First-principles data

| Crystal | Symmetry | Case | Method | Remark | Result |
|---|---|---|---|---|---|
| polar orthorhombic (Pca21) Hf0.5Zr0.5O2 with Al on 6.25% of the cation sites and Ta on 6.25% of the cation sites | - | (001) film at -2% biaxial strain, one quasi-random Hf14Zr14Al2Ta2O64 cell | r2SCAN+rVV10 | not checked against measurements | unit-cell edge length a 5.147 angstrom; cell parameter b 4.898 angstrom; lattice constant c 5.105 angstrom |
| organosilicate glass (SiCOH) with CH3/Si = 1 (Si<sub>22</sub>C<sub>22</sub>O<sub>33</sub>H<sub>66</sub> model) | - | one Ar atom, energetically preferred site in one glass model, centered 2.39 Å from the nearest atom of the unperturbed network, closest approach Ar–H at 2.73 Å | PBE0-D3(BJ) on r2SCAN+rVV10 geometries | not checked against measurements; the glass is a bond-switching model | solution energy (relative to the free gas, negative if bound) -0.14 eV |
| hydrogen interstitial defect in a-In-Zn-O, In/Zn = 1/3 | - | - | HSE | a learned potential made the glass; not checked against measurements; in r2SCAN it would probably ionise first at some sites; a larger cell would probably lower r2SCAN's barrier at some sites | σ(E<sub>a</sub>,min) over sites for a single metal-to-metal H hop, q = -1 0.36 eV |
| aqueous speciation reaction [WO<sub>2</sub>F<sub>2</sub>(H<sub>2</sub>O)<sub>2</sub>] + HF = [WOF<sub>3</sub>(OH)(H<sub>2</sub>O)] + H<sub>2</sub>O | - | - | ωB97M-V/SMD//B3LYP-D4 with 12 explicit outer waters plus a DLPNO-CCSD(T) correction found without them | not checked against measurements, and ωB97M-V/SMD's mean absolute error on binding constants is 1.8 log units | decadic logarithm of K<sub>eq</sub> at 25 °C -4.6 |
| freestanding (010)-oriented monoclinic HfO<sub>2</sub> (P21/c) thin film with a thickness of 2 cation layers | - | zero adsorbate coverage | r2SCAN+rVV10 | this method missed its lab check; it may have no barrier to the lower form; only metastable | percentage change from bulk in the separation of cation layers 1 and 2 (labelled from the surface inwards, mean of upper and lower faces) -5.4 % |
| wurtzite GaN | - | (0001) film at +2% biaxial strain, uniform polarization reversal through the layered hexagonal structure | LDA | - | P<sub>s</sub> along c (ΔP/2) 128.9 μC cm⁻² |
| α-Al<sub>2</sub>O<sub>3</sub> | - | point defect Mg<sub>i</sub> | r²SCAN | this charge state isn't settled | nearest-neighbour Mg–O distance, charge state +1 2.01 angstrom |
| gas-phase complex formed between TiF<sub>4</sub> and (CH<sub>3</sub>)<sub>3</sub>CNH<sub>2</sub> before protolysis releases HF and leaves Ti((CH<sub>3</sub>)<sub>3</sub>CNH)F<sub>3</sub> | - | multiplicity = 1 | ωB97X-D3(BJ) | - | entropy relative to the separated reactants at 298 K and 1 bar -157.1 J/(mol K); Hirshfeld partial charge summed over the first reactant's atoms -0.27 e |
| single Mo atom adsorbed on monolayer 1T-PtSe<sub>2</sub> | - | unreacted with the surface | rev-vdW-DF2 | the same calculation in r2SCAN+rVV10 missed its lab check; rests on an intact structure that is metastable against reacting with the surface | binding energy relative to the free atom (positive = bound) 2.32 eV |
| reaction Ru(dmbd)(CO)3* → Ru(dmbd)(CO)2* + CO* on Ru(0001) precovered with 0.6 dmbd per nm² | - | 1.59 nm² cell, dmbd: 2,3-dimethylbutadiene | rev-vdW-DF2 | this method missed its lab check on clean surfaces' barriers | transition-state energy referenced to the vapor-phase reactant -3.56 eV; ΔE<sub>TS</sub> relative to the clean surface (gas-phase reference for both) 0.01 eV |
| MoO<sub>2</sub>(OH)<sub>2</sub>(H<sub>2</sub>O) + C<sub>2</sub>H<sub>4</sub>O<sub>2</sub> = MoO<sub>2</sub>(C<sub>2</sub>H<sub>3</sub>O<sub>2</sub>)(OH)(H<sub>2</sub>O)<sub>2</sub> (aqueous) | - | ligand, in any protonation state: acetate | ωB97M-V/SMD//B3LYP-D4 with no outer waters | not checked against measurements, and ωB97M-V/SMD's mean absolute error on binding constants is 8.1 log units | decadic logarithm of K<sub>eq</sub> at 25 °C -2.0; ΔG°_rxn(25 °C) 11.2 kJ/mol |
| neutral He atom interacting with a neutral N atom in vacuum | - | lowest electronic state found, relative to the separated-atom limit | scalar-relativistic Hartree-Fock | not checked against measurements | interatomic potential at 1.2 Å 4.945 eV; interatomic potential at 1.3 Å 3.756 eV; interatomic potential at 1.4 Å 2.695 eV; interatomic potential at 1.5 Å 1.918 eV; interatomic potential at 1.6 Å 1.355 eV; interatomic potential at 1.8 Å 0.665 eV |
| amorphous phase of In-Ga-Zn-O with 3:1:2 cation stoichiometry | - | Zn atom (bonded to 4 O; 3.85 Å from the defect) at an O vacancy holding one H (charge +1; as H on metal; the missing O was bonded to 3 In and 1 Zn; nearest metals Zn at 1.7 Å, In at 2.2 Å, In at 2.5 Å, In at 2.6 Å and In at 3.4 Å) | LAK on r2SCAN geometries | such values missed their lab check; a learned potential made the glass; includes a lasting rearrangement of the glass | ⁶⁷Zn quadrupolar coupling constant C_Q -33.7 MHz |
| ferroelectric o-phase (Pca21) Hf<sub>0.5</sub>Zr<sub>0.5</sub>O<sub>2</sub> (001) layer between two grounded Ta-terminated TaC (111) contacts | - | 8 cation monolayers, chemically ordered, rocksalt TaC epitaxially strained to the ferroelectric, atomically sharp interfaces, monodomain, P referenced to the Fm-3m fluorite phase | PBEsol with a finer k-mesh on r2SCAN+rVV10 geometries | the same calculation in HSE06 missed its lab check | φ<sub>Bn</sub> at the interface where P points from the electrode into the film 0.90 eV; electron injection barrier at the electrode to which the polarization points 1.43 eV; hole injection barrier at the electrode from which the polarization points away 3.16 eV; hole barrier Φ<sub>h</sub> at the interface with positive bound polarization charge 2.63 eV |
| m-phase ZrO<sub>2</sub> (P21/c) with a titanium content of 18.8% of all cations | - | stress-free, Zr<sub>26</sub>Ti<sub>6</sub>O<sub>64</sub> SQS supercell, one configuration | GGA-PBEsol | not checked against measurements | relative energy with respect to the ferroelectric Pca2_1 phase -65.2 meV per formula unit |
| antipolar o-ZrO<sub>2</sub> (Pbca) containing 6.25% La and 3.12% Ce on a cation basis plus compensating V_O on 1.56% of the O sublattice | - | stress-free, Zr<sub>29</sub>La<sub>2</sub>CeO<sub>63</sub> SQS supercell, one configuration | LDA | not checked against measurements | relative energy with respect to the ferroelectric Pca2_1 phase -4.1 meV per formula unit |
| GeHF<sub>2</sub>-SiH<sub>3</sub> + H<sub>2</sub>O<sub>2</sub> reaction in water (Ge–Si bond oxidation, cluster model of SiGe) | - | microsolvated by 3 additional H2O, c(etchant) = 1 mol/L, oxidation in multiple steps | ωB97M-V/SMD//B3LYP-D4 | this method missed its lab check | reactant complex (RC) electronic energy relative to infinitely separated reactants -35.5 kJ/mol; ΔE<sub>elec</sub> of TS1 (Si–O formation, H transfer) vs. separated reactants -2.6 kJ/mol; electronic energy of the first intermediate relative to the separated reactants (with the bond whole) -4.1 kJ/mol; electronic energy of the second transition state (Ge–Si bond breaking with hydrogen transfer) with respect to the isolated reactants -3.8 kJ/mol; electronic energy of the second intermediate relative to the separated reactants (with the bond broken and nothing in its place) -33.0 kJ/mol; electronic energy of the third transition state relative to the separated reactants (Ge-O forms, O-O breaks and H transfer) 26.8 kJ/mol |
| HfCp(NMe2)3 adsorbed on a free monolayer of WSe2 | - | coverage 0.66 × 10¹⁴ cm⁻², molecular state | r2SCAN+rVV10 | - | shortest nonbonded H···Se distance between adsorbate H and surface Se 2.85 angstrom; largest Δr(Hf–C) upon adsorption -0.054 angstrom; largest Δr(Hf–N) upon adsorption 0.025 angstrom |
| WOF<sub>2</sub>⁺ formation from gas-phase WO<sub>2</sub>F<sub>2</sub> (e⁻ + WO<sub>2</sub>F<sub>2</sub> → WOF<sub>2</sub>⁺ + O + 2e⁻) | - | - | ωB97M-V//ωB97X-D3(BJ) | not checked against measurements | thermochemical threshold at 0 K 16.17 eV |
| addition reaction MoOCl<sub>4</sub> + HCl → Mo(OH)Cl<sub>5</sub> in the gas phase | - | - | PBE0-D3(BJ)//ωB97X-D3(BJ) | not checked against measurements | ΔH of reaction at 298 K 69.5 kJ/mol |
| ZnO (P63mc) with Mo on 2.08% of the Zn sites (8.8×10²⁰ cm⁻³) | - | periodic array of neutral dopants, at the undoped r2SCAN lattice, no spin-orbit coupling | TASK on r2SCAN geometries | not checked against measurements | calculated mean energy of the majority-spin Mo d level in the gap (above the valence band edge) 1.17 eV; calculated bottom of the majority-spin Mo d level in the gap (above the valence band edge) 1.17 eV; calculated top of the majority-spin Mo d level in the gap (above the valence band edge) 1.17 eV; filling of the majority-spin Mo d level in the gap 100 %; share on Mo of the majority-spin Mo d level in the gap 70 % |
| clean RuAl(110) surface | - | F atom (in F3Si; bonded to Si, and to Ru of the surface) of reacted SiF4 (split into F3Si (on Ru) and F (on Al and Ru)), θ = 1.00 nm⁻² | r2SCAN ΔSCF on r2SCAN+rVV10 geometries | not checked against measurements; other products may be lower | chemical shift of the fluorine 1s binding energy relative to fluorine bonded to silicon in SiF<sub>4</sub> vapour, corrected by adding the work function of the adsorbate-free surface -4.59 eV; initial-state contribution to the fluorine 1s chemical shift from fluorine bonded to silicon in SiF<sub>4</sub> vapour, corrected by adding the adsorbate-free substrate's work function -1.06 eV; final-state effect on the F 1s core-electron binding energy shift from F bonded to Si in gaseous SiF<sub>4</sub>, with energy scales aligned by adding the adsorbate-free surface's work function -3.53 eV |
| polar orthorhombic (Pca21) ZrO2 with La on 3.12% of the cation sites and Cl on 1.56% of the anion sites | - | stress-free, one quasi-random Zr31LaO63Cl cell, single domain, axis 1 the long one and 3 along the polarization as counted from fluorite | LDA | not checked against measurements | d33 -3.6 pm/V; d31 -1.2 pm/V; d32 -2.9 pm/V; d15 -2.3 pm/V; d24 8.5 pm/V; d<sub>33</sub>,f of a substrate-clamped film along the c axis -5.02 pm/V |
| amorphous SiO<sub>2</sub> with 4.1 OH/nm² | - | band of the O-H stretch of OH bonded to Hf and Si (one mode per cell) at the reacting site before the step O-H* + (O)2HfCl2* → (O)3HfCl* + HCl (earlier: HfCl4 binds at O-H and loses Cl as HCl, then the grafted group loses Cl as HCl to another O-H), cell area 1.5 nm² | GGA-PBEsol | not checked against measurements; one small patch, and a learned potential made the glass | absolute IR intensity A per cell (E-field perpendicular to the surface) 90 km/mol |
| solid Si2H6O (SMILES [SiH3]O[SiH3]) | - | molecular crystal, space group P212121, 4 formula units per primitive cell | PBE0-D4//rev-vdW-DF2 | the same calculation in rev-vdW-DF2 missed its lab check on differences between like compounds; melting and decomposition are ignored | log10(p<sub>vap</sub>/Pa) at -150 °C -4.0; log10(p<sub>vap</sub>/Pa) at -100 °C 1.4; log10(p<sub>vap</sub>/Pa) at -50 °C 4.3; log10(p<sub>vap</sub>/Pa) at 25 °C 6.8; subl. temp. (VP = 1 mmHg) 183 K |
| CH<sub>3</sub>C(O)CH<sub>2</sub>O* dissociation to CH<sub>2</sub>C(O)CH<sub>2</sub>O* + H* at the (111) surface of copper | - | - | harmonic transition-state theory on optB88-vdW//rev-vdW-DF2 | the same calculation in rev-vdW-DF2 missed its lab check on barriers | log10(k<sub>1</sub>/s⁻¹), forward step, T = 200 °C 0.8; log10(k<sub>1</sub>/s⁻¹), forward step, T = 300 °C 2.7; log10(k<sub>1</sub>/s⁻¹), forward step, T = 400 °C 4.1; log₁₀(k_−1/s⁻¹), reverse step, per site with θ = 1 for each reacting adsorbate, T = 300 °C 7.7 |
| Sn at the Σ9 (114)[1-10] symmetric tilt grain boundary in bcc Mo | - | most stable site, one solute atom per 0.84 nm² | r²SCAN | - | closest Sn-Mo separation at the solute atom 2.80 angstrom; net Bader charge of the Sn solute -0.05 e; Voronoi polyhedral volume of the Sn solute atom 20.3 Å^3 |
| a-InGaZnO<sub>4</sub> at a low density of 5.53 g/cm³ | - | O atom (bonded to 1 In and 2 Zn; 2.43 Å from the defect) at interstitial H (charge -1; as a hydroxyl; nearest metals Zn at 2.5 Å, Zn at 2.5 Å, Zn at 2.7 Å, Zn at 3.2 Å and Zn at 3.6 Å) | HSE06 on r2SCAN geometries | such values missed their lab check; a learned potential made the glass; it may ionize in a larger cell; metals trap two of the electrons, and in HSE06 such forms are almost never as stable as charge +1; includes a lasting rearrangement of the glass | ¹⁷O C_Q 5.20 MHz |
| bond cleavage in adsorbed SiHN(C(CH<sub>3</sub>)(NCH(CH<sub>3</sub>)<sub>2</sub>))(CH(CH<sub>3</sub>)<sub>2</sub>) yielding the adsorbates iPr-amd and SiH on silicon-terminated NiSi<sub>2</sub>(111) | - | iPr-amd: N,N'-diisopropylacetamidinate | harmonic transition-state theory on optB88-vdW//rev-vdW-DF2 | the same calculation in rev-vdW-DF2 missed its lab check on barriers; the saddle has no imaginary mode on a rigid slab; the saddle is mainly another motion than the bond's breaking | log10(k<sub>1</sub>/s⁻¹), forward step, T = 200 °C 6.0; log10(k<sub>1</sub>/s⁻¹), forward step, T = 300 °C 7.2; log10(k<sub>1</sub>/s⁻¹), forward step, T = 400 °C 8.0; log₁₀(k_−1/s⁻¹), reverse step, per site with θ = 1 for each reacting adsorbate, T = 300 °C 5.6 |
| β-Si3N4(0001) with 6.0 OH and 6.0 NH per nm² | - | surface O atom (bonded to Si, and to Si of the adsorbate; accepting an H bond from N; level with the adsorbate-free surface's top heavy atom) beside the adsorbed product of the step O-H* + SiMe3(NMe2) → O-SiMe3* + HNMe2, coverage 0.67 per nm² | r2SCAN on r2SCAN+rVV10 geometries | the surface is metastable, as it has a lower form; the product may have lower forms | ground-state q<sub>Bader</sub>(O) -1.65 e; Bader atomic charge q(O) in the core-hole final state, hole charge counted -0.94 e |
| AlSb | F-43m | Ru on Al's site | G0W0 from r2SCAN + r2SCAN+rVV10 relaxation energies | spin-orbit coupling matters here, and is left out; less sure for a partly filled d or f shell; not converged with the cell's size; not checked against measurements | charge-state transition level (+/0) referenced to the VBM 0.78 eV |
| the gas-phase dissociation ZrCp(NMe2) → ZrCp + NMe2 | - | - | r2SCAN-D4//ωB97X-D3(BJ) | not checked against measurements; a ground state's spin is unsure | bond dissociation energy (BDE) at 0 K 3.60 eV |